| Compound | Symmetry | System | Method | Surface energy γ [J m-2] |
|---|---|---|---|---|
| KCuMnSe3 | P21/m | (011) facet | r2SCAN | 0.33 |